Calculated properties

r2SCAN predicts that monoclinic Pd7 Sn1 Te8 in No. 10 (middle pair) has a shortest Sn···Sn pair distance d_min of 4.155 Å. r2SCAN gives Y6Pd3In22Sn2 in P2 (far pair) a shortest Sn···Sn pair distance d_min of 5.568 Å. r2SCAN gives orthorhombic Ir4 P11 Sn1 in No. 25 (close pair) a shortest Sn···Sn pair distance d_min of 2.680 Å. r2SCAN predicts that triclinic In3 Mg19 Sn2 in No. 1 (middle pair) has a shortest Sn···Sn pair distance d_min of 4.406 Å.